At the r2SCAN+rVV10 level, monoclinic Ag4Sn in P21/m shows a K0 of 100 GPa.
According to DFT-r2SCAN, orthorhombic Ag4Zn in Pnma has a K0 of 105 GPa.
At the r2SCAN+rVV10 level, Cs4Si4Te3Se7 in P213 shows a K0 of 11 GPa.
At the r2SCAN+rVV10 level, HfSn2Se4 in Pbam shows a K0 of 21 GPa.
At the r2SCAN+rVV10 level, orthorhombic AsCu4IrPd2Pt in Amm2 shows a K0 of 195 GPa.
According to DFT-r2SCAN, tetragonal Ca2GaNO in P4/nmm has a K0 of 97 GPa.
According to r2SCAN+rVV10, orthorhombic Cu2SiTe3 in Cmc21 has a K0 of 61 GPa.
At the DFT-r2SCAN level, rhombohedral NTi7 in R-3 shows a K0 of 127 GPa.